* monoclinic Sb(SO4)F (#11): r2SCAN+rVV10, calibrated isomer shift of ¹²¹Sb -7.88 mm/s
* cubic Cs3SbBr6 (#225): r2SCAN+rVV10, calibrated isomer shift of ¹²¹Sb -10.03 mm/s